DFT results

According to DFT-PBEsol, cubic HgTe [F-43m, No. 216] (+1.5% biaxial strain in the (110) plane) has an E_strained − E_unstrained of 3.106 meV/atom and an average in-plane stress (tensile positive) of 0.984 GPa.

According to DFT-PBEsol, CsRb2InBr4 [P2/m, No. 10] has a conduction-band effective mass of 0.58 m₀.

At the DFT-HSE06 level, W2AlC [P63/mmc, No. 194] (-0.75% biaxial strain in the (10-10) plane) (remark: without LO-TO splitting) shows an ω_max(Γ) of 718 cm-1.

According to DFT-r2SCAN, Ac4N2Se3 [C2/m, No. 12] has a conduction-band effective mass of 0.88 m₀.

At the DFT-PBEsol level, ordered Ba0.25Sr0.75O [Pm-3m, No. 221] shows a min. optical phonon freq. at Γ (imag. as negative) of 82.21 cm-1, a directionally averaged lattice thermal conductivity κ_L at 300 K of 3.966 W/mK and a directionally averaged lattice thermal conductivity at 300 K without isotope scattering of 3.972 W/mK.

According to DFT-PBEsol, CaPbHf2O6 [Imm2, No. 44] has a conduction-band effective mass of 0.51 m₀.

According to PBEsol+U, Ba2IrNiO6 [Fm-3m, No. 225] has a DOS within ~0.2 eV of E_F of 0.322 states/eV per atom, a spin polarisation in the vicinity of the Fermi level of 43.72 % and a largest single-site spin moment (m_max) of 1.831 Bohr magnetons.

At the TM level, CsRbLa2O4 [P-6m2] (+3% biaxial strain in the (0001) plane, other dimensions held) shows an E_strained − E_unstrained of 21.23 meV/atom and an average in-plane stress (tensile positive) of 5.550 GPa.

At the DFT-HSE06 level, PtNi2Si4 [R-3m] (at 9 GPa) shows a DOS within ~0.2 eV of E_F of 0.202 states/eV per atom.

According to DFT-PBEsol, TaW3 [P4/nmm] has an E_form of -0.10 eV per atom.

At the PET-OMat-S+D3(BJ) (machine-learned potential) level, Na2ThCl6 [P-31m, No. 162] shows a bulk modulus B_0 of 12 GPa.

At the DFT-PBEsol level, ordered Cs0.5K0.5MgSb [P4mm, No. 99] shows a conduction-band effective mass of 0.28 m₀.